Simulation summary

[BEEF-vdW on rescaled rev-vdW-DF2 geometries] Ti in place of one Al atom in the top plane of the Al/Ir-terminated IrAl(110) surface (remark: the same calculation in rev-vdW-DF2 missed its lab check on pure metals): substitution energy E_sub (Ti on the Al site, elemental solid reference states) = 0.08 eV, ΔE_seg (this site minus the equivalent site at 4.4 Å depth) = 0.03 eV
[BEEF-vdW on rescaled rev-vdW-DF2 geometries] Zn in place of one Si atom 4.4 Å below the Si-terminated C54-TiSi2(111) surface, axes a < b < c (remark: the same calculation in rev-vdW-DF2 missed its lab check on pure metals; the clean surface is partly reconstructed): substitution energy E_sub (Zn on the Si site, elemental solid reference states) = 0.95 eV
[BEEF-vdW on rescaled rev-vdW-DF2 geometries] one P atom replacing one Si atom 5.6 Å under the Si-terminated (021) face of ZrSi2, axes c < a < b (remark: the same calculation in rev-vdW-DF2 missed its lab check on pure metals): substitutional impurity formation energy (μ_P set by gaseous PH3 minus 3/2 H2, μ_Si by bulk solid Si) = -0.49 eV
[RPBE on rescaled rev-vdW-DF2 geometries] substitutional As at a top-layer Co site of the Co/Si-terminated CoSi2(110) surface (remark: the same calculation in rev-vdW-DF2 missed its lab check on pure metals): As_Co defect formation energy with chemical potentials from gas-phase AsH3 minus 3/2 H2 for As and the ferromagnetic elemental solid for Co = -0.07 eV, ΔE_seg (this site minus the equivalent site at 3.8 Å depth) = -2.03 eV
[BEEF-vdW on rescaled rev-vdW-DF2 geometries] Mo substituting for one Ru atom at a depth of 4.3 Å in Al-terminated RuAl(100) (remark: the same calculation in rev-vdW-DF2 missed its lab check on pure metals): substitution energy E_sub (Mo on the Ru site, elemental solid reference states) = 1.11 eV
[RPBE on rescaled rev-vdW-DF2 geometries] Ga in place of one Si atom 0.6 Å below the Si-terminated hexagonal MoSi2(10-11) surface (remark: the same calculation in rev-vdW-DF2 missed its lab check on pure metals): substitutional impurity formation energy (μ_Ga set by gaseous GaH3 minus 3/2 H2, μ_Si by bulk solid Si) = -1.16 eV, ΔE_seg (this site minus the equivalent site at 4.5 Å depth) = -0.58 eV
[RPBE on rescaled rev-vdW-DF2 geometries] W substituting for one Nb atom at a depth of 0.7 Å in Si-terminated NbSi2(10-12) (remark: the same calculation in rev-vdW-DF2 missed its lab check on pure metals): substitution energy E_sub (W on the Nb site, elemental solid reference states) = 0.59 eV, ΔE_seg (this site minus the equivalent site at 4.1 Å depth) = -0.13 eV
[r2SCAN+rVV10 on rescaled rev-vdW-DF2 geometries] I-substituted Ir(111) (one host atom replaced in the top layer), I moves off-site on relaxation (remark: the same calculation in rev-vdW-DF2 missed its lab check on pure metals; metastable, as the impurity lies lower away from the site): incorporation energy of I in place of Ir (I supplied by gaseous HI minus ½ H2, displaced atom going to crystalline Ir) = -0.44 eV, ΔE_seg (this site minus the equivalent site at 4.4 Å depth) = -5.22 eV
[rev-vdW-DF2] one Sn atom replacing one Si atom 5.1 Å under the Si-terminated (011) face of PtSi, indexed with b < a < c (remark: this method missed its lab check on pure metals): formation energy of substitutional Sn on the Si site (relative to bulk solid α-Sn and Si) = 0.91 eV
[BEEF-vdW on rescaled rev-vdW-DF2 geometries] substitutional Pt at the Ni site 1.7 Å below the Ni/Si-terminated NiSi(111) surface, indexed with b < a < c (remark: the same calculation in rev-vdW-DF2 missed its lab check on pure metals): substitution energy of Pt for Ni relative to solid Pt and ferromagnetic bulk Ni = -0.23 eV, ΔE_seg (this site minus the equivalent site at 4.0 Å depth) = -0.10 eV
[RPBE on rescaled rev-vdW-DF2 geometries] substitutional Ru at a site 2.2 Å below the W(110) surface (remark: the same calculation in rev-vdW-DF2 missed its lab check on pure metals): substitution energy E_sub (Ru on the W site, elemental solid reference states) = 0.77 eV, ΔE_seg (this site minus the equivalent site at 4.4 Å depth) = 0.01 eV
[BEEF-vdW on rescaled rev-vdW-DF2 geometries] substitutional B at the Co site 0.9 Å below the Co/Si-terminated CoSi(100) surface, B moves off-site on relaxation (remark: the same calculation in rev-vdW-DF2 missed its lab check on pure metals; the clean slab may be magnetic): B_Co defect formation energy with chemical potentials from gas-phase BH3 minus 3/2 H2 for B and the ferromagnetic elemental solid for Co = 1.55 eV
[BEEF-vdW on rescaled rev-vdW-DF2 geometries] Sn-substituted Rh(111) (one host atom replaced in the top layer) (remark: the same calculation in rev-vdW-DF2 missed its lab check on pure metals): formation energy of substitutional Sn on the Rh site (relative to bulk solid α-Sn and Rh) = -1.86 eV, ΔE_seg (this site minus the equivalent site at 4.3 Å depth) = -1.31 eV
[BEEF-vdW on rescaled rev-vdW-DF2 geometries] single P-for-Si substitution 3.1 Å beneath the terminating Ni layer of δ-Ni2Si(100), indexed with b < a < c (remark: the same calculation in rev-vdW-DF2 missed its lab check on pure metals; the clean slab may be magnetic): substitutional impurity formation energy (μ_P set by gaseous PH3 minus 3/2 H2, μ_Si by bulk solid Si) = 0.10 eV
[BEEF-vdW on rescaled rev-vdW-DF2 geometries] single Sn_Mo defect on a site 0.7 Å under the stepped (321) surface of Mo (remark: the same calculation in rev-vdW-DF2 missed its lab check on pure metals; run without spin, though it may be magnetic): formation energy of substitutional Sn on the Mo site (relative to bulk solid α-Sn and Mo) = -1.39 eV, ΔE_seg (this site minus the equivalent site at 4.0 Å depth) = -2.14 eV
[r2SCAN+rVV10 on rescaled rev-vdW-DF2 geometries] substitutional Hf at a site 3.9 Å below the Pd(100) surface (remark: the same calculation in rev-vdW-DF2 missed its lab check on pure metals): substitution energy E_sub (Hf on the Pd site, elemental solid reference states) = -4.31 eV
[RPBE on rescaled rev-vdW-DF2 geometries] substitutional H at the Al site 2.1 Å below the Al/Ni-terminated NiAl(110) surface, H sits at the side of the vacancy, whose formation is included (remark: the same calculation in rev-vdW-DF2 missed its lab check on pure metals): substitution energy (H taken from gaseous ½ H2, Al returned to solid Al) = 2.56 eV, ΔE_seg (this site minus the equivalent site at 4.2 Å depth) = -0.03 eV
[PBEsol on r2SCAN geometries] Mo on Hf's site in amorphous Hf41Si11N48, mean over sites (remark: not checked against measurements; a learned potential made the glass): substitutional formation energy referenced to bulk Mo and bulk Hf = 2.76 eV
[BEEF-vdW on rescaled rev-vdW-DF2 geometries] Ga in place of one Ru atom 3.9 Å below the stepped Ru(10-15) surface (remark: the same calculation in rev-vdW-DF2 missed its lab check on pure metals): substitutional impurity formation energy (μ_Ga set by gaseous GaH3 minus 3/2 H2, μ_Ru by bulk solid Ru) = -1.50 eV
[RPBE on rescaled rev-vdW-DF2 geometries] Ge substituting for one Ni atom at a depth of 3.8 Å in Si-terminated NiSi2(111) (remark: the same calculation in rev-vdW-DF2 missed its lab check on pure metals): substitution energy of Ge for Ni relative to solid Ge and ferromagnetic bulk Ni = 3.64 eV
[r2SCAN+rVV10 on rescaled rev-vdW-DF2 geometries] As_Si defect in the topmost plane of the Si-terminated (10-12) surface of TaSi2 (remark: the same calculation in rev-vdW-DF2 missed its lab check on pure metals): substitutional impurity formation energy (μ_As set by gaseous AsH3 minus 3/2 H2, μ_Si by bulk solid Si) = -1.46 eV, ΔE_seg (this site minus the equivalent site at 4.2 Å depth) = -1.29 eV
[r2SCAN+rVV10 on rescaled rev-vdW-DF2 geometries] Br in place of one Cu atom in the top plane of the Cu(111) surface, Br relaxes off the site (remark: the same calculation in rev-vdW-DF2 missed its lab check on pure metals): incorporation energy of Br in place of Cu (Br supplied by gaseous HBr minus ½ H2, displaced atom going to crystalline Cu) = -0.94 eV, ΔE_seg (this site minus the equivalent site at 4.1 Å depth) = -3.54 eV
[BEEF-vdW on rescaled rev-vdW-DF2 geometries] Mo in place of one Ti atom 0.2 Å below the TiN(100) surface (remark: the same calculation in rev-vdW-DF2 missed its lab check on pure metals; run without spin, though it may be magnetic): substitution energy E_sub (Mo on the Ti site, elemental solid reference states) = 2.91 eV, ΔE_seg (this site minus the equivalent site at 4.2 Å depth) = -0.21 eV
[BEEF-vdW on rescaled rev-vdW-DF2 geometries] Hf-substituted Ti(0001) (one host atom replaced in the top layer) (remark: the same calculation in rev-vdW-DF2 missed its lab check on pure metals; magnetic, but relaxed without spin): substitution energy E_sub (Hf on the Ti site, elemental solid reference states) = 0.05 eV
[PBEsol on r2SCAN geometries] substitutional Cu on the Pd site in amorphous Pd80Si20, sample mean, one value per site (remark: not checked against measurements; a learned potential made the glass): substitutional formation energy referenced to bulk Cu and bulk Pd = 0.37 eV
[BEEF-vdW on rescaled rev-vdW-DF2 geometries] Ni in place of one Si atom 2.7 Å below the Si-terminated IrSi(011) surface, axes b < a < c (remark: the same calculation in rev-vdW-DF2 missed its lab check on pure metals): E_sub (Ni replacing Si, vs. solid Si and FM solid Ni) = 2.72 eV, ΔE_seg (this site minus the equivalent site at 4.5 Å depth) = 0.09 eV
[RPBE on rescaled rev-vdW-DF2 geometries] substitutional S at the Al site 4.9 Å below the Al/Sc-terminated Al3Sc(111) surface (remark: the same calculation in rev-vdW-DF2 missed its lab check on pure metals): incorporation energy of S in place of Al (vs. gaseous H2S less H2 for S, crystalline Al for the removed atom) = 0.65 eV
[RPBE on r2SCAN geometries] substitutional Rh on the Nb site in amorphous NbN, sample mean, one value per site (remark: not checked against measurements; a learned potential made the glass): substitutional formation energy referenced to bulk Rh and bulk Nb = 1.91 eV
[RPBE on rescaled rev-vdW-DF2 geometries] In in place of one Si atom in the top plane of the Si-terminated MnP-type RhSi(011) surface, indexed with b < a < c (remark: the same calculation in rev-vdW-DF2 missed its lab check on pure metals): substitutional impurity formation energy (μ_In set by gaseous InH3 minus 3/2 H2, μ_Si by bulk solid Si) = -1.17 eV, ΔE_seg (this site minus the equivalent site at 4.2 Å depth) = -1.60 eV
[BEEF-vdW on rescaled rev-vdW-DF2 geometries] Ge in place of one Al atom 4.1 Å below the Al/Co-terminated CoAl(110) surface (remark: the same calculation in rev-vdW-DF2 missed its lab check on pure metals): substitution energy E_sub (Ge on the Al site, elemental solid reference states) = 0.92 eV
[BEEF-vdW on rescaled rev-vdW-DF2 geometries] one Ni atom replacing one Si atom 0.5 Å under the Si-terminated (112) face of WSi2 in its tetragonal form (remark: the same calculation in rev-vdW-DF2 missed its lab check on pure metals): E_sub (Ni replacing Si, vs. solid Si and FM solid Ni) = -0.10 eV, ΔE_seg (this site minus the equivalent site at 4.4 Å depth) = -1.52 eV
[rev-vdW-DF2] magnesium incorporated at one lattice site of the aluminum plane that terminates the (001) surface of theta-phase CuAl2 (remark: this method missed its lab check on pure metals; run without spin, though it may be magnetic): substitution energy E_sub (Mg on the Al site, elemental solid reference states) = -0.26 eV, ΔE_seg (this site minus the equivalent site at 4.7 Å depth) = -0.30 eV